Calculated properties

crystal; space group; case; theory; result; experimental value
CaNiIn4; No. 63; -; GGA-PBE; "density 6.67 g/cm³; energy above competing phases -5 meV/atom; cohesive energy 2.95 eV/atom; states at Fermi level 0.38 per eV per atom"; -
NdMg5As4; No. 164; -; r²SCAN; "density 4.23 g/cm³; energy above competing phases 32 meV/atom; states at Fermi level 0.13 per eV per atom"; -
Y4NiPt3; Pmm2; no spin; r²SCAN; "density 9.56 g/cm³; cohesive energy 5.87 eV/atom; states at Fermi level 0.70 per eV per atom"; -
GST124; No. 160; -; r2SCAN+rVV10; "density 6.30 g/cm³; energy above competing phases 9 meV/atom; cohesive energy 2.91 eV/atom"; GeSb2Te4 (stable, layered, R-3m): density 6.467 g/cm³ (calculated from lattice parameters)
Nb2V3MoFe3; No. 74; -; r²SCAN; "density 7.96 g/cm³; energy above competing phases 91 meV/atom; cohesive energy 5.19 eV/atom; states at Fermi level 0.75 per eV per atom"; -
Ta3W6As; P4/mmm; -; r²SCAN; "density 17.46 g/cm³; energy above competing phases 185 meV/atom; cohesive energy 7.47 eV/atom; states at Fermi level 0.61 per eV per atom"; -
MnSbO4; No. 109; -; r2SCAN+U; "density 6.08 g/cm³; states at Fermi level 0.024 per eV per atom"; -
K4Fe3Cl12; No. 139; -; r2SCAN+U+rVV10; "density 2.64 g/cm³; energy above competing phases 20 meV/atom"; -
CuAuIn2Se4; No. 111; -; r2SCAN+rVV10; "density 6.47 g/cm³; energy above competing phases 11 meV/atom; cohesive energy 3.49 eV/atom"; -
TlAuS; No. 51; -; r2SCAN+rVV10; "density 9.29 g/cm³; cohesive energy 3.37 eV/atom"; -
Zr5CAs3; P63/mcm; -; r²SCAN; "density 7.34 g/cm³; energy above competing phases 56 meV/atom; cohesive energy 6.11 eV/atom; states at Fermi level 0.56 per eV per atom"; -
NbGa2; No. 65; -; r²SCAN; "density 7.98 g/cm³; cohesive energy 4.36 eV/atom; states at Fermi level 0.339 per eV per atom"; -
germylrubidium; No. 11; -; r²SCAN; "density 2.83 g/cm³; energy above competing phases -36 meV/atom; cohesive energy 2.52 eV/atom"; -
tetragonal bismuth cobaltite; -; -; r2SCAN+U+rVV10; "density 8.11 g/cm³; energy above competing phases 43 meV/atom"; -
Ba5Re2N8; P-4; -; GGA-PBE; "density 5.97 g/cm³; energy above competing phases -66 meV/atom; cohesive energy 5.18 eV/atom"; -
SrB2C4; No. 63; -; r²SCAN; "density 3.03 g/cm³; cohesive energy 6.68 eV/atom; states at Fermi level 0.01 per eV per atom"; -